DFT results

Crystal	Space group	Method	Result
Ni2CuZn4	I4/mmm	r2SCAN+rVV10	formation energy -0.14 eV atom⁻¹
MoCu2	I4/mmm	PBEsol	Debye temperature derived from elastic moduli 391.2 K